Calculations on the N_C defect near the polar-face SiO2/4H-SiC interface (in 4H-SiC, 3.9 Å from Si-face SiO2/4H-SiC(0001) interface 1, site coordinated by 4 Si) with HSE06 (remark: one site in one model; shallow levels aren't counted) yield a stable charge state across the 4H-SiC band gap of 1 e.